PBEsol on HSE06 geometries run on hexagonal La2O3 (P-3m1), Co on La's site, charge +1, spin 5/2, about C3v symmetry finished: integrated spin density summed over all Co sites = 3.00 electrons, integrated spin density summed over all La sites = 0.07 electrons, integrated spin density summed over all O sites = 1.92 electrons